DFT results

Formula  Symmetry  System  Method  Result
BaSrSbF  P4/nmm  on the lattice of BaSrBiF  DFT (r2SCAN)  theoretical E_g 1.24 eV
TiNb5C3  P31m, #157  -  DFT (r2SCAN)  density of states within about 0.4 eV of the Fermi energy 0.535 states/eV per atom; highest phonon frequency at q = 0 for the cell used in the calculation 647.1 cm⁻¹